{"compound": "monoclinic ZrO2", "system": "N_O–Mg_Zr complex, charge 0, spin 1/2, on the O site with 3 Zr at a mean 2.09 Å, about C1 symmetry, nucleus: Zr with 6 O at 2.05 to 2.31 Å and 1 N at 2.26 Å, 2.26 Å from the atom with the most spin", "method": "HSE06", "remark": "the isotropic part is numerically unsure by about 3 MHz; the isotropic part lacks core polarization", "principal ⁹¹Zr hyperfine value (smallest in size) [MHz]": 13.6, "principal ⁹¹Zr hyperfine value (middle in size) [MHz]": 14.4, "principal ⁹¹Zr hyperfine value (largest in size) [MHz]": 16.0}
{"compound": "HfZrO4", "space_group": "Pc", "system": "N on O's site next to Si on Hf's site, polar orthorhombic phase, Hf and Zr in alternate (001) planes, charge +2, spin 1/2, on the O site with 2 Hf and 2 Zr at a mean 2.19 Å, about C1 symmetry, nucleus: Zr with 6 O at 2.00 to 2.17 Å and 1 N at 2.39 Å, 2.39 Å from the atom with the most spin", "method": "HSE06", "remark": "the isotropic part is numerically unsure by about 3 MHz; the isotropic part lacks core polarization", "principal ⁹¹Zr hyperfine value (smallest in size) [MHz]": 4.37, "principal ⁹¹Zr hyperfine value (middle in size) [MHz]": 4.61, "principal ⁹¹Zr hyperfine value (largest in size) [MHz]": 5.41}